* SmAgS₂ (Pnma): r2SCAN meta-GGA ΔEf -1.55 eV atom⁻¹
* LuY₂CuO₆ (P-1): r2SCAN meta-GGA ΔEf -3.06 eV atom⁻¹
* HfTiMoO₇ (P2₁/m): r2SCAN+rVV10 ΔEf -2.94 eV atom⁻¹
* Ir₂In₃ (I4/mmm): r2SCAN meta-GGA ΔEf -0.07 eV atom⁻¹
* Cs₂SnF₄ (Pnma): r2SCAN meta-GGA ΔEf -2.77 eV atom⁻¹
* IrMoO6 (P21/c): r2SCAN meta-GGA ΔEf -1.27 eV atom⁻¹
* Y₂Pd₆B (R-3m): GGA-PBEsol ΔEf -0.85 eV atom⁻¹
* LiBaCuTe₂ (Fddd): r2SCAN meta-GGA ΔEf -1.17 eV atom⁻¹
* Mg₇FeO₈ (Fm-3m): r2SCAN+U ΔEf -2.84 eV atom⁻¹
* MnGaAl3 (Imma): r2SCAN meta-GGA ΔEf -0.08 eV atom⁻¹
* Sr₃(BO₃)₂ (strontium orthoborate) (C2/c), non-spin-polarized: r2SCAN meta-GGA ΔEf -3.10 eV atom⁻¹
* Cd₅(SH)S₄Cl (Pm): HSE06+D3 ΔEf -0.73 eV atom⁻¹
* Rh5Bi8 (P-1): r2SCAN+rVV10 ΔEf -0.18 eV atom⁻¹
* ZrZn2Al (P4/mmm): GGA-PBEsol ΔEf -0.42 eV atom⁻¹
* RhSnSb (F-43m): r2SCAN meta-GGA ΔEf -0.35 eV atom⁻¹
* CuAu-type NiPt: r2SCAN meta-GGA ΔEf -0.13 eV atom⁻¹ [observed: Pt0.5Ni0.5 (alloy, Fm-3m): formation enthalpy = -9.264 kJ/mol (298 K, solid solution, from solid Pt and Ni)]